HSE06 run on oxygen vacancy with incorporated nitrogen near the interface between amorphous HfO₂ and the amorphous InGaZn₄O₇ beneath it, in the amorphous InGaZn₄O₇, 1.8 Å away from interface 1 (remark: one site in one model; this method missed its lab check) finished: isotropic N-14 hyperfine coupling constant of the atom with the largest spin density, charge state +2 = 36.3 MHz
HSE06 run on an O vacancy with added N near the interface of amorphous HfO2 on amorphous InGa3Zn2O8, 0.7 Å into the amorphous InGa3Zn2O8 from interface 1 (remark: one site in one model; this method missed its lab check) finished: isotropic N-14 hyperfine coupling constant of the atom with the largest spin density, charge state +4 = 49.9 MHz
HSE06 run on an O vacancy with added N near the interface of amorphous Al2O3 on amorphous InGa3Zn2O8, 0.4 Å into the amorphous Al2O3 from interface 2 (remark: one site in one model; this method missed its lab check) finished: isotropic N-14 hyperfine coupling constant of the atom with the largest spin density, charge state +2 = 22.2 MHz
HSE06 run on N≡C3 in place of •Si≡C3 near the {0001} 4H-SiC–SiO₂ interface, 4H-SiC(0001) Si-face/SiO₂, interface no. 1, 0.8 Å on the semiconductor side (remark: one site in one model; this method missed its lab check) finished: isotropic N-14 hyperfine coupling constant of the atom with the largest spin density, charge state -1 = 63.3 MHz
HSE06 run on O vacancy next to 2 substitutional N on 2 neighboring O sites, near the interface of amorphous Al₂O₃ on amorphous InGaZnO₄, in the amorphous Al₂O₃, 2.0 Å away from interface 1 (remark: one site in one model; this method missed its lab check) finished: isotropic N-14 hyperfine coupling constant of the atom with the largest spin density, charge state +1 = 30.2 MHz
HSE06 run on Ga vacancy near the interface of Al2O3 on GaN(0001), 4.2-Å depth in GaN relative to interface 2, (0001̄) (N-polar) GaN face adjoining Al₂O₃, bonded to 4 N atoms (remark: one site in one model; this method missed its lab check) finished: isotropic N-14 hyperfine coupling constant of the atom with the largest spin density, charge state 0 = 12.1 MHz
HSE06 run on O vacancy with added NH near the a-SiO₂/a-InGaZnO₄ interface, in the amorphous InGaZnO₄, 3.3 Å away from interface 1 (remark: one site in one model; the passivant doesn't stay bonded at the defect; this method missed its lab check) finished: isotropic N-14 hyperfine coupling constant of the atom with the largest spin density, charge state +3 = 38.3 MHz
HSE06 run on an O vacancy with added N near the interface of amorphous HfO2 on amorphous In2O3, 2.4 Å into the amorphous In2O3 from interface 1 (remark: one site in one model; this method missed its lab check) finished: isotropic N-14 hyperfine coupling constant of the atom with the largest spin density, charge state +4 = 47.3 MHz